PET-MAD-S 1.6+D3(BJ) (machine-learned potential) gives a nanosheet of InGaSe₂ in P6₃mc, No. 186 (thickness 1 layer) a formation energy of -0.6 eV per atom.

When Fe (phase not stated) is measured, the work function is 4.5 eV (single crystal, (110) face, stepped surface). revPBE gives the (110) surface of iron (Fe) in Fm-3m, No. 225 (10.8 Å thick layer) (remark: doubtful) a work function of 4.3 eV.